First-principles data

Task: estimate the PET-OMAD-S (machine-learned potential) result for K$_3$W$_4$O$_{12}$ (#229) (remark: without LO-TO splitting).
Answer: highest zone-center phonon 804 cm-1

Q: What does PET-OMat-S (machine-learned potential) give for ordered Cd$_{0.5}$Zn$_{0.5}$F$_2$ (#88) (remark: without LO-TO splitting)?
A: The highest zone-center phonon is 454 cm-1.

Q: What does GGA-PBEsol give for a sheet of GaS (remark: without LO-TO splitting)?
A: The highest zone-center phonon is 370 cm-1.

Task: estimate the SevenNet-0 (machine-learned potential) result for Sr2CaO3 (P-3m1) (+2.4% biaxial strain in the (0001) plane, other dimensions held) (remark: without LO-TO splitting).
Answer: highest zone-center phonon 398 cm-1